Simulation summary

(0001)-oriented hexagonal La2O3 with a hydroxyl-terminated surface carrying 10.0 OH sites per nm², inhibitor layer of aniline (bound by aniline + OH* → C6H6N* + H2O), 1.20 nm² cell by HSE06-D3(BJ)//r2SCAN+rVV10 (remark: r2SCAN+rVV10 missed its lab check on layers' densities and losses; sensitive to the site; the full layer is unfavourable at 200 °C and 100 Pa; the slab has a lower form) → ΔE_rxn per added molecule, 2.5 → 3.3 nm⁻² 0.49 eV, ΔE_rxn per added molecule, 3.3 → 4.2 nm⁻² 1.01 eV
Ru(0001) (clean surface), N atom (in C8H20N2Si; bonded to H, C and Si) of reacted SiH2(NHtBu)2 (split into C8H21N2Si (on Ru) and H (on Ru)), coverage 0.63 per nm² by r2SCAN+rVV10 (remark: other products may be lower) → length of the N–H bond 1.02 angstrom, length of the N–C bond 1.48 angstrom, length of the N–Si bond 1.73 angstrom, Δz above the uppermost heavy atom of the adsorbate-free surface 3.4 angstrom
amorphous InGaZnO4 of low density (5.53 g/cm³), Ga atom (neighbours O at 1.81, 1.84, 1.86 and 1.89 Å; nearest metal Zn at 3.12 Å), defect-free, quenched sample 8 by DFT-r2SCAN (remark: not checked against measurements; a learned potential made the glass) → ΔEB(Ga 1s, initial state) with respect to the pristine-film Ga average 0.30 eV
single titanium atom adsorbed on a suspended GaSe monolayer by DFT-HSE06 (remark: the same atoms are lower as another defect; not checked against measurements) → E_f^0 referenced to hcp titanium 2.11 eV
4H-SiC [P63mc], Cl incorporated on the C sublattice, 4H polytype, charge +2, spin 1/2, on the hexagonal site of C, about Cs symmetry by PBEsol on HSE06 geometries → sum of C atomic spin populations 0.29 electrons, sum of Cl atomic spin populations 0.02 electrons, sum of Si atomic spin populations 0.69 electrons
the reaction CHNH* → CH* + NH* on Rh(111) by non-spin-polarized r2SCAN+rVV10//rev-vdW-DF2 in VASP (remark: the same calculation in rev-vdW-DF2 missed its lab check; these minima needn't be the lowest) → forward energy barrier measured from the nearest reactant-side minimum along the reaction path 0.986 eV, Ea,rev from the local minimum directly following the TS 0.411 eV
amorphous SiO2 with 4.1 OH per nm², reaction CHO2* + H2 → HCOOH + H* at a full inhibitor layer of HCOOH (bound by HCOOH + OH* → CHO2* + H2O; 4.1 per nm²), 1.45 nm² cell by r2SCAN+rVV10 (remark: this method missed its lab check on layers' densities and losses; one patch of a glass that a learned potential made; the slab has a lower form) → barrier height measured from the adsorbed state 1.06 eV, ΔETS (vs. separated reactants) 0.99 eV, reaction energy before product desorption, relative to the separated reactants 0.46 eV, ΔEr for non-interacting reactants going to non-interacting products 0.97 eV, energy of desorption of the volatile product 0.51 eV
otherwise Cl-covered Si(001)-2×1, reaction GeH2(g) → GeH2* (addition to dangling bonds; the Ge atom bridges the two sites) at the two atoms of one dimer (bare Si and bare Si), 2.36 nm² cell by r2SCAN+rVV10 (remark: its k-points omit Γ, so the gap may be too wide) → slab HOMO energy vs. vacuum before reaction -6.07 eV, lowest unoccupied energy level of the starting slab with respect to vacuum -4.90 eV
amorphous Ga2O3, O atom (bonded to 3 Ga; 3.18 Å from the defect) at an O vacancy (charge 0; the missing O was bonded to 3 Ga; nearest metals Ga at 1.7 Å, Ga at 1.9 Å, Ga at 3.1 Å, Ga at 3.2 Å and Ga at 3.7 Å) by HSE06 on r2SCAN geometries (remark: such values missed their lab check; a learned potential made the glass; includes a lasting rearrangement of the glass) → oxygen-17 quadrupolar coupling C_Q 5.51 MHz
gaseous MoCpBr2, name: dibromo(cyclopentadienyl)molybdenum by ωB97M-V without VV10//ωB97X-D3(BJ) → total dipole moment 6.36 D
amorphous Al2O3 with 7.2 OH per nm², reaction O-H* + Ru(EtCp)2 → O-Ru(EtCp)* + EtCpH (Ru(EtCp)2 = bis(ethylcyclopentadienyl)ruthenium) at a full inhibitor layer of acetylacetone (enol) (bound by Hacac + OH* → C5H7O2* + H2O; 3.6 per nm²), 1.11 nm² cell, gas at 10 Pa by transition-state theory on HSE06-D3(BJ)//r2SCAN+rVV10 (remark: not checked against measurements; crowded by its periodic images; from a constrained structure, not a true saddle; one patch of a glass that a learned potential made; the slab has a lower form; with estimated vibrations) → log10(k/s⁻¹) from the adsorbed state at 250 °C -36.9
substrate-free Hf0.5Zr0.5O2 film with a thickness of 2 cation layers, cut parallel to the (001) plane of the polar Pca21 crystal, polar axis c, Hf and Zr in alternate planes, with 1 × (OH⁻ added on the positive face and H⁺ added on the negative face) per 26 Å² cell by HSE06 on r2SCAN+rVV10 geometries (remark: not checked against measurements; it may have no barrier to the lower form; sensitive to the arrangement of H; only metastable) → E_vac at the face with positive polarisation charge referenced to E_vac at the face with negative polarisation charge 0.37 eV
beta-Si3N4, O interstitial, charge +1, spin 1/2, about C1 symmetry, nucleus: Si with 4 N at 1.69 to 1.80 Å, 1.8 Å from the atom with the most spin, the lower in isotropic coupling's size of 2 such by r2SCAN on HSE06 geometries (remark: the isotropic part lacks core polarization) → isotropic ²⁹Si hyperfine parameter A_iso 16.2 MHz, axial component b of the ²⁹Si hyperfine tensor (A∥ = a + 2b) -0.67 MHz
monoclinic HfO2 [P21/c], N–N defect pair (N_i–N_i), charge -1, spin 1/2, about Ci symmetry, nucleus: O with 4 Hf at 2.13 to 2.24 Å, 3.97 Å from the atom with the most spin, mean of 2 alike by PBEsol on HSE06 geometries → ¹⁷O Fermi contact term -2.98 MHz, axial component of the ¹⁷O hyperfine tensor, (A∥ − A_iso)/2 -1.34 MHz, ¹⁷O quadrupolar coupling constant CQ 0.55 MHz, Voronoi atomic spin population ρ 0.010 electrons
gaseous In(MeCp) by PBE0-D3(BJ) → permanent dipole moment 0.76 D, energy of the highest-lying occupied molecular orbital -6.30 eV, computed HOMO/LUMO gap, ΔEH-L 5.63 eV, zero point energy 290.0 kJ/mol, standard entropy S° at 298 K 359 J/(mol K), harmonic vibrational frequency of the most intense IR band 785 cm⁻¹
Al7BN8 [Cm], C incorporated on the Al sublattice, an ordered alloy, on the 4b site with 4 N neighbours at a mean 1.90 Å by DFT-r2SCAN → Bader charge on C for defect charge state q = +1 1.28 e, Bader charge on C for defect charge state q = -1 0.23 e
the reaction 2 TiSi(s) + Si2H6(g) → 2 TiSi2(s) + 3 H2(g) by RPBE//rev-vdW-DF2 (remark: not checked against measurements) → reaction energy (electronic) -0.27 eV, free energy change of the reaction at 200 °C, 1 bar of each gas -1.30 eV, free energy change of the reaction at 300 °C, 1 bar of each gas -1.49 eV, free energy change of the reaction at 400 °C, 1 bar of each gas -1.69 eV
h-BN, Zn interstitial by DD-RSH-CAM (remark: a lower state may be missing; this method missed its lab check on levels) → ZPL position for electron capture by a center of charge +2 3.43 eV, lattice relaxation energy for electron capture by the +2 charge state 1.20 eV, average phonon energy ⟨ħω⟩ for electron trapping at a defect of charge +2 66 meV, lower bound to the Huang-Rhys S factor for electron capture at a centre in charge state +2 18.3, classical NMP barrier (e⁻ capture, initial charge state +2) 1.04 eV, PL peak position for radiative electron capture by the +2 charge state 2.23 eV
high-Σ asymmetric grain boundary in fcc Cu (Σ75, 52.2°, planes (3 -4 0)/(2 -11 10)) with interstitial S, site ranked 2 of 62 from the most stable by a learned potential, 1.04 solute atoms per nm² by r2SCAN + Landauer transport (remark: this method missed its lab check on pure metals' clean boundaries) → ΔγGB (specific resistance change from the clean GB) 0.107 fΩ m², RA 0.303 fΩ m², electron reflection coefficient R (mean) 26.1 %, areal Landauer conductance 0.8626 ×10¹⁵ S/m²
dissociative attachment process e + OsOF4 → O + OsF4⁻ in the gas phase by r2SCAN-D4//ωB97X-D3(BJ) (remark: not checked against measurements) → thermodynamic energy threshold E_thr at 0 K 1.38 eV
the reaction CN* → C* + N* on Si-terminated TiSi(210) (axes b < c < a) by harmonic transition-state theory on optB88-vdW//rev-vdW-DF2 (remark: the same calculation in rev-vdW-DF2 missed its lab check on barriers; the surface itself rearranges) → log10 of the site-normalized backward rate constant in s⁻¹ at unit coverages, 300 °C -2.4
RhAl [Pm-3m], interstitial C, most stable site, C next to 2 Al and 4 Rh by DFT-r2SCAN → shortest C-Al interatomic distance 1.85 angstrom, shortest C-Rh interatomic distance 2.13 angstrom, separation of the carbon atom from the closest ideal C-neighboring aluminum lattice site 1.49 angstrom
dissociation of adsorbed BHCl into adsorbed BCl and H on Mo(321) by rev-vdW-DF2 (remark: not checked against measurements) → reaction energy at infinite separation of the adsorbed species -0.61 eV
the Σ61 (954)[-111] symmetric tilt grain boundary in bcc Ta by r2SCAN + Landauer transport (remark: this method missed its lab check; may depend on the cell's size) → RA 0.525 fΩ m², electron reflection coefficient R (mean) 47.5 %, areal Landauer conductance 0.9047 ×10¹⁵ S/m²
zinc-blende Si0.5Ge0.5, C interstitial, an ordered alloy, charge -1, spin 1/2, about Cs symmetry, nucleus: Ge with 4 Si at 2.37 to 2.40 Å, 3.72 Å from the atom with the most spin, mean of 2 alike by DD-PBE0 on HSE06 geometries (remark: the isotropic part lacks core polarization) → isotropic hyperfine coupling A_iso of the ⁷³Ge nucleus -12.4 MHz, ⁷³Ge anisotropic hf coupling A_aniso (A∥ = A_iso + 2A_aniso) -1.19 MHz
reaction Ir(C2H4)2Cp(g) + Al(CH3)3(g) → IrAl(s) + CpH(g) + 2 C2H4(g) + 2/3 C2H2(g) + 5/3 CH4(g) by CCSD(T) with measured sublimation enthalpies and rev-vdW-DF2's formation energy of the solid → heat of reaction at 298 K (ΔH) -0.69 eV
double tellurium vacancy on neighbouring sites of one atomic plane in unsupported monolayer GaTe by rev-vdW-DF2 (remark: such values missed their lab check) → (+/0) level relative to the valence band maximum -0.02 eV, donor ionization energy (+/0) 1.47 eV, vacuum-aligned ε(+1/0) -5.52 eV, acceptor ionization energy (0/-) 1.01 eV, (0/-) level's depth below the conduction band minimum 0.44 eV, vacuum-aligned ε(0/-1) -4.49 eV
reaction Ir(acac)3(g) + 45/4 O2(g) → Ir(s) + 9 CO2(g) + 6 CO(g) + 6 H2(g) + 9/2 H2O(g), acac: acetylacetonate by optB88-vdW//rev-vdW-DF2 (remark: this method missed its lab check, putting depositions too far uphill) → reaction energy (electronic) -37.70 eV, free energy change of the reaction at 200 °C, 1 bar of each gas -47.88 eV, free energy change of the reaction at 300 °C, 1 bar of each gas -49.70 eV, free energy change of the reaction at 400 °C, 1 bar of each gas -51.54 eV
wurtzite GaN containing 25 at.% yttrium relative to total cations, stress-free, one quasi-random Ga36Y12N48 cell, single domain by DFT-PBEsol (remark: not checked against measurements) → stiffness matrix element C11 248 GPa, stiffness matrix element C12 125 GPa, stiffness matrix element C13 111 GPa, stiffness matrix element C33 233 GPa, stiffness matrix element C44 66 GPa
clean RuAl(110) surface, surface Ru atom (bonded to 6 Al and 4 Ru, and to O of the adsorbate; level with the adsorbate-free surface's top heavy atom) beside reacted SiMe3(OMe) (split into C3H9OSi (on Al and Ru) and CH3 (on Al and Ru)), coverage 1.00 per nm² by r2SCAN on r2SCAN+rVV10 geometries (remark: other products may be lower) → atoms-in-molecules (AIM) charge on Ru in the ground state -1.47 e, Bader charge on core-ionised Ru, counting the hole's positive charge -1.36 e
(100) surface of β-ZrF4, top Zr atom (originally bonded to 6 F) carrying 1 I (the surface has 1 F fewer), 1.54 nm² cell by r2SCAN+rVV10 → QTAIM charge of the Zr atom 2.70 e, displacement of the Zr atom toward the vacuum 0.01 angstrom, shortest surface bond of the Zr atom 2.02 angstrom, remaining back-bond count of the Zr atom to the surface 5
TiF4 + HN(CH3)2 → Ti(N(CH3)2)F3 + HF (protonolysis, gas phase) by CCSD(T)//ωB97X-D3(BJ) (remark: the same calculation in ωB97M-V missed its lab check on activation energies; the saddle lies below the separated products; its basis overbinds saddles with such heavy atoms, so the barrier is probably too low) → ΔH‡(298 K) relative to separated reactants on the singlet surface 48.0 kJ/mol